First-principles data

With r²SCAN ΔSCF on r²SCAN+rVV10 geometries, we obtain for a surface In atom (bonded to 5 O, and to F of the adsorbate; 1.2 Å below the adsorbate-free surface's top heavy atom; one of 4 alike) beside reacted ClF3 (split into ClF2 (on In and O) and F (on In)) on bare bixbyite In2O3(111) (coverage 0.56 per nm²) (remark: its lab check passed, but had no case like this; other products may be lower) a ΔBE(In 3d5/2) vs. the substrate peak of 0.12 eV, an initial-state component of the In 3d5/2 binding energy shift with respect to the substrate line of -0.07 eV and a final-state (screening) contribution to the In 3d5/2 binding energy shift from the substrate line of 0.19 eV. With r²SCAN ΔSCF on r²SCAN+rVV10 geometries, we obtain for an In atom (bonded to 3 C, and to O of the surface) of intact adsorbed (3-dimethylaminopropyl)dimethylindium on amorphous InGaZnO4 with 6.9 OH per nm² (coverage 0.86 per nm²) (remark: not checked against measurements; one small patch, and a learned potential made the glass; the surface is metastable, as it has a lower form; partly dissociated, with a bond stretched by over 18%; a bond of the surface opens) a core-level In 3d5/2 binding-energy shift (relative to In bonded to 3 C and N in gaseous InMe2(dmp)) of -0.61 eV, an initial-state part of the In 3d5/2 shift (relative to In bonded to 3 C and N in gaseous InMe2(dmp)) of 0.18 eV and a final-state (screening) part of the In 3d5/2 shift (relative to In bonded to 3 C and N in gaseous InMe2(dmp)) of -0.79 eV. Calculations on a surface In atom (bonded to 3 P, and to N of the adsorbate; 0.3 Å below the adsorbate-free surface's top heavy atom) beside intact adsorbed SiMe3(NHSiMe3) on clean InP(110) (adsorption density 0.68 nm⁻²) with PBEsol ΔSCF on r²SCAN+rVV10 geometries (remark: its lab check passed, but had no case like this) yield a ΔBE(In 3d5/2) vs. the substrate peak of 0.11 eV. With HSE06 ΔSCF on r²SCAN+rVV10 geometries, we obtain for an In atom (in C2H6In; bonded to 2 C, and to 2 O of the surface) of reacted InMe3 (split into C2H6In (on O) and CH3 (on Al)) on bare a-Al₂O₃ surface (adsorption density 0.90 nm⁻²) (remark: not checked against measurements; one small patch, and a learned potential made the glass; other products may be lower) an In 3d5/2 BE shift (ref. In with 3 C neighbors in InMe3 gas) of -0.03 eV.